First-principles data

compound, symmetry, case, theory, remark, result
4H-SiC, P63mc, N on C's site next to a vacancy of Si, HSE06, N_C–v_Si can rearrange into a lower defect, total magnetic moment in charge state +1 0 Bohr magnetons; total magnetic moment in charge state 0 1 Bohr magnetons; total magnetic moment in charge state -1 2 Bohr magnetons; total magnetic moment in charge state -2 1 Bohr magnetons; total magnetic moment in charge state -3 0 Bohr magnetons
PrCoSb2, P4/nmm, "(101) surface, ending in Sb over CoSb", r²SCAN, 4f moments left out, site-projected magnetic moment of the outermost Co atoms 1.57 Bohr magnetons
HfZrO4, "Pc, No. 7", "La(Hf)–Mg(Hf) complex, chemically ordered alloy", r²SCAN, the host may rearrange around La_Hf–Mg_Hf(+2); the host may rearrange around La_Hf(+1); the host may rearrange around Mg_Hf(+1); a lower state of Mg_Hf(+1) may be missing, E_bind for (La(Hf)–Mg(Hf)) (q = +2) from La(Hf) (q = +1) + Mg(Hf) (q = +1) (isolated defects minus complex) 0.94 eV
V2GeC, P63/mmc, "(10-10) surface, ending in Ge (out of V2Ge) over 2 V (out of V2Ge) and 2 C", r²SCAN, -, WF 4.05 eV
Ba2BiInSe5, "Cmc21, No. 36", "F(Se) defect, 4a (0, 0.5, 0.91), allowed μi giving the lowest defect ΔHf", r2SCAN+rVV10 with HSE06 band edges, -, formation energy (EF = Eg/2) 0.93 eV
wurtzite ZnTe, "P63mc, No. 186", "Te(i) defect, in the growth regime where the defect forms most readily", r2SCAN+rVV10 with HSE06 band edges, -, formation energy (EF = Eg/2) 2.60 eV
AgInP2Se6, "P-31c, No. 163", V(In) defect, r2SCAN+rVV10 with HSE06 band edges, -, unpaired electron number in the q = -2 state 1; unpaired electron number in the q = -3 state 0.00
CaMnF6, Fm-3m, "(111) surface, ending in half a plane of Ca over 3 F, from the bulk band edges", r2SCAN+U, -, IP 9.28 eV